First-principles data

Task: estimate the r2SCAN+U result for HgNiO2 [R-3m] (temperature: 300).
Answer: share of the heat-carrying phonons' scattering that is by four-phonon collisions at 300 K by the Boltzmann equation in r2SCAN+U 9.2 % and free path beyond which half of the heat is carried at 300 K by the Boltzmann equation in r2SCAN+U 60.1 nm